When Sb8S3 (R-3m) is calculated with r2SCAN+D4 (remark: only rough, in a semimetal), the middle principal plasma frequency normalised by the highest is 1. When YRh2Zn3 (P6/mmm) is calculated with DFT (r2SCAN), the middle principal plasma frequency normalised by the highest is 0.69, the solar absorptivity of a planar surface is 39 %, the visible light transmittance of a film 10 nm thick is 29 %, the Q_LSP (−ε′/ε″) at 633 nm is 0.16, the R at 633 nm is 60 % and the reflectance difference between polarizations at 633 nm is 20 points.